Computed values

IrIn₂ (No. 225), cell parameters taken from IrPb₂ by LAK => density of states within about 0.2 eV of the Fermi energy 0.533 states/eV per atom, Fermi velocity averaged over the Fermi surface 7.623 10⁵ m/s
ordered In₀.₂Al₀.₈As₀.₈Sb₀.₂ (No. 160) by HSE06 hybrid DFT => calculated electronic band gap 1.32 eV
Ba₂SrCdTe₄ (No. 74), Imma-type order, 46% pairs of dissimilar atoms by HSE06 hybrid DFT => calculated electronic band gap 1.61 eV
ordered La₂S₀.₅Se₂.₅ (No. 71) by PET-OMAD-S (machine-learned potential) => shear modulus (VRH average) 14.73 GPa, Young's modulus E in the Hill approximation 39.67 GPa, νH 0.347, polycrystalline longitudinal sound velocity 3.445 km/s, speed of sound (shear waves, polycrystal) 1.668 km/s, ΘD (elastic) 178.0 K
C₉H₇P₃ (No. 2) by rVV10 (remark: doubtful) => average electron effective mass 1.60 m₀
Ti₂TaIr (No. 40) by HSE06 hybrid DFT (remark: doubtful: it includes the strain energy of another functional's geometry) => heat of formation -0.64 eV/atom
TiRhAuSn (No. 216) by HISS => mean atomic volume 16.6 Å^3/atom
CSe₂ (carbon diselenide) (No. 136), at p = 4.5 GPa by DFT-LDA => lowest Γ-point phonon frequency excluding acoustic modes (imaginary reported as negative) 43.24 cm⁻¹
VTa₂TiN₄ (No. 156) by DFT (PBEsol) => heat of formation -1.30 eV/atom
B₃Al₅As₃Sb₅ (No. 160) by PET-MAD-S 1.6 (machine-learned potential) => mean atomic volume 22.8 Å^3/atom
Ag₃CuSe₂ (No. 155) by HSEsol => calculated smallest valence-to-conduction band gap at the same k-point 0.752 eV
Pb2Hg2STe3 (C2/m) by DFT (PBEsol) => mean atomic volume 28.3 Å^3/atom
Ag₂FeSnS₄ (No. 42), biaxially strained by -2% in the (001) plane by r2SCAN meta-GGA => highest spin magnetic moment among all atomic sites 3.264 μ_B
CdI2-type vanadium(IV) telluride by LDA+SOC => calculated electronic band gap 0.00 eV
Ti₂MnCdC (No. 139), cell parameters taken from Sc₂MnCdC by PBEsol+SOC => total magnetic moment per atom 0.00 Bohr magnetons per atom
ordered CuCo₂Sn₀.₇₅Si₀.₂₅ (No. 166) by vdW-DF2 => total magnetic moment per atom 0.02 Bohr magnetons per atom
ordered PbZnSe₁.₇₅Te₀.₂₅ (No. 156), cell parameters taken from Cd₄Zn₄Se₇Te by rSCAN => calculated electronic band gap 0.19 eV
TiRu₆Ge₆ (No. 191), cell parameters taken from TiCo₆Ge₆ by HSE06 hybrid DFT => calculated electronic band gap 0.00 eV
SnSSe (No. 24) by r2SCAN meta-GGA => average electron effective mass 0.31 m₀
Pb4GeSi7 (P3m1), at 8 GPa by LAK => calculated electronic band gap 0.00 eV
Hf₅Se₄ (No. 87) by r2SCAN+SOC => mean atomic volume 21.1 Å^3/atom
D019 MoCo₃, under uniaxial strain of -1% in the [1-100] direction by DFT (PBEsol) => total magnetic moment per atom 0.19 Bohr magnetons per atom
RuFe₃Zn₄ (No. 123) by DFT-LDA => total magnetic moment per atom 0.88 Bohr magnetons per atom
YIrP (P-6m2) by vdW-DF3-opt1 => mean atomic volume 18.5 Å^3/atom
SrCaMo2O8 (I-4) by vdW-DF-C09 (remark: doubtful: it includes the strain energy of another functional's geometry) => heat of formation -2.81 eV/atom
Ca₂UP₂O₁₀ (No. 12) by r2SCAN meta-GGA => average of the 12 shortest interatomic distances from the Ca site 2.777 Å
ordered Ge₀.₅Sn₀.₅Se₀.₇₅Te₀.₂₅ (No. 38) by rVV10 => heat of formation -0.26 eV/atom
HfSnS2Se2 (P-3m1) by rev-vdW-DF2 => heat of formation -0.93 eV/atom
Cs2RbTaS2Se2 (Ccc2) by HSE06 hybrid DFT => mean atomic volume 38.5 Å^3/atom
CoPt (No. 164), biaxially strained by +0.5% in the (0001) plane by DFT-LDA (remark: doubtful) => MAE (positive for easy axis) 0.029 meV/atom, MCA energy density (+ easy axis, − easy plane) 0.359 MJ/m³; vs measured: unstrained CoPt (L1_0, P4/mmm): magnetic anisotropy constant = 4.9 MJ/m³ (300 K, uniaxial Ku)
Pt7Co (Fm-3m) by r2SCAN meta-GGA (remark: doubtful) => total magnetic moment per atom 0.59 Bohr magnetons per atom
InGaAl₅P₇ (No. 160), biaxially strained by +1% in the (0001) plane by r2SCAN+rVV10 => calculated electronic band gap 1.49 eV